Task: estimate the r2SCAN meta-GGA result for GaRbP2 [P2_1].
Answer: bulk modulus 35 GPa

Task: estimate the DFT (PBEsol) result for Ta6Nb4O7 [P4/mmm].
Answer: bulk modulus 255 GPa

Task: estimate the r2SCAN+U result for Nb2Ta2Cu2O11 [C2/c].
Answer: bulk modulus 183 GPa

Q: What does r2SCAN meta-GGA give for BaTe3 [P-42_1m]?
A: The bulk modulus is 26 GPa.

Q: What does r2SCAN+rVV10 give for In2SbSe2 [C2/m]?
A: The bulk modulus is 31 GPa.

Task: estimate the r2SCAN meta-GGA result for Ge2ON2 [Amm2].
Answer: bulk modulus 112 GPa

Task: estimate the r2SCAN+U result for Fe2MnO5 [Cc].
Answer: bulk modulus 199 GPa

Task: estimate the r2SCAN meta-GGA result for Ti2Ni2NdLa3O12 [P-1].
Answer: bulk modulus 166 GPa

Q: What does r2SCAN meta-GGA give for MgNa2Te2 [Cmc2_1]?
A: The bulk modulus is 21 GPa.

Q: What does r2SCAN+rVV10 give for LaSr3Ge4O12 [Im-3m]?
A: The bulk modulus is 191 GPa.

Q: What does r2SCAN+U give for Ni3Hg2TeO8 [C2/m]?
A: The bulk modulus is 74 GPa.

Task: estimate the r2SCAN+U result for In2CuKO4 [P-3m1].
Answer: bulk modulus 114 GPa

Q: What does r2SCAN meta-GGA give for Sr2KP [R-3m]?
A: The bulk modulus is 12 GPa.

Q: What does r2SCAN meta-GGA give for HfLaN2 [R-3m]?
A: The bulk modulus is 195 GPa.

Q: What does r2SCAN meta-GGA give for Mo4Nb3 [R-3m]?
A: The bulk modulus is 230 GPa.

Q: What does r2SCAN+U give for VCs2O3 [Cmcm]?
A: The bulk modulus is 35 GPa.